DFT-PBEsol predicts that BaAgVTe3 (P21/m) has an atomic volume of 27.6 Å³ per atom.